DFT results

Formula & Space group & Functional & Remark & Result \\
\hline
hexagonal Ca$_3$C$_3$Se & P$\bar{6}$m2 & r2SCAN meta-GGA & signs depend on the cell's orientation & piezoelectric strain coefficient (d22) -13.4 pC/N \\
monoclinic gallium metaphosphate & Cc & r2SCAN meta-GGA & signs depend on the cell's orientation & piezoelectric strain coefficient (d11) 0.3 pC/N; piezoelectric strain coefficient (d12) 0.6 pC/N; piezoelectric strain coefficient (d13) 0.6 pC/N; piezoelectric strain coefficient (d15) 0.7 pC/N; piezoelectric strain coefficient (d24) -1.5 pC/N; piezoelectric strain coefficient (d26) 0.4 pC/N \\
trigonal CdZnS$_2$ (cadmium zinc sulfide) & P3m1 & r2SCAN meta-GGA & signs depend on the cell's orientation & piezoelectric strain coefficient (d15) -9.0 pC/N; piezoelectric strain coefficient (d22) 5.1 pC/N; piezoelectric strain coefficient (d31) -2.4 pC/N; piezoelectric strain coefficient (d33) 3.8 pC/N \\
tetragonal MgHgS$_2$ (magnesium mercury sulfide) & I$\bar{4}$2d & r2SCAN meta-GGA & signs depend on the cell's orientation & piezoelectric strain coefficient (d14) 15.4 pC/N; piezoelectric strain coefficient (d36) 16.7 pC/N \\
monoclinic TlVO$_2$(SO$_4$)·3H$_2$O & P2$_1$ & r2SCAN meta-GGA & signs depend on the cell's orientation & piezoelectric strain coefficient (d14) 1.3 pC/N; piezoelectric strain coefficient (d16) -9.8 pC/N; piezoelectric strain coefficient (d21) 0.5 pC/N; piezoelectric strain coefficient (d22) -4.6 pC/N; piezoelectric strain coefficient (d23) -2.2 pC/N; piezoelectric strain coefficient (d25) 6.7 pC/N \\
rhombohedral CoIn$_2$SnO$_6$ (cobalt indium tin oxide) & R3 & r2SCAN+U and HSE06 & signs depend on the cell's orientation & piezoelectric strain coefficient (d11) -0.2 pC/N; piezoelectric strain coefficient (d14) 2.3 pC/N; piezoelectric strain coefficient (d15) 0.1 pC/N; piezoelectric strain coefficient (d22) 0.7 pC/N; piezoelectric strain coefficient (d31) 0.3 pC/N; piezoelectric strain coefficient (d33) -4.5 pC/N \\
Na5Y4Si4O16F & I-4 & r2SCAN meta-GGA & signs depend on the cell's orientation & piezoelectric strain coefficient (d14) -1.2 pC/N; piezoelectric strain coefficient (d15) -0.3 pC/N; piezoelectric strain coefficient (d31) -2.9 pC/N; piezoelectric strain coefficient (d36) -3.4 pC/N \\
monoclinic Ag$_2$In$_2$SeS$_3$ & C2 & r2SCAN+rVV10 and r2SCAN & signs depend on the cell's orientation & piezoelectric strain coefficient (d14) 1.3 pC/N; piezoelectric strain coefficient (d16) -15.5 pC/N; piezoelectric strain coefficient (d21) -6.8 pC/N; piezoelectric strain coefficient (d22) -2.7 pC/N; piezoelectric strain coefficient (d23) 9.2 pC/N; piezoelectric strain coefficient (d25) 8.5 pC/N \\
cubic Mg$_3$HgSe$_4$ (magnesium mercury selenide) & P$\bar{4}$3m & r2SCAN+rVV10 and r2SCAN & signs depend on the cell's orientation & piezoelectric strain coefficient (d14) 11.6 pC/N \\
tetragonal MgAl$_2$Se$_4$ (magnesium aluminum selenide) & I$\bar{4}$2m & r2SCAN+rVV10 and r2SCAN & signs depend on the cell's orientation & piezoelectric strain coefficient (d14) -6.9 pC/N; piezoelectric strain coefficient (d36) -3.9 pC/N \\
tetragonal Ag$_2$MgTiS$_4$ (silver magnesium titanium sulfide) & I$\bar{4}$ & r2SCAN meta-GGA & signs depend on the cell's orientation & piezoelectric strain coefficient (d14) 18.4 pC/N; piezoelectric strain coefficient (d15) -3.6 pC/N; piezoelectric strain coefficient (d31) -2.0 pC/N; piezoelectric strain coefficient (d36) 12.1 pC/N \\
FeV2Se4 & Cm & r2SCAN+U and HSE06 & signs depend on the cell's orientation & piezoelectric strain coefficient (d31) -2.9 pC/N; piezoelectric strain coefficient (d32) 1.3 pC/N; piezoelectric strain coefficient (d33) -0.6 pC/N; piezoelectric strain coefficient (d34) -0.1 pC/N; piezoelectric strain coefficient (d35) 0.0 pC/N; piezoelectric strain coefficient (d36) 1.0 pC/N \\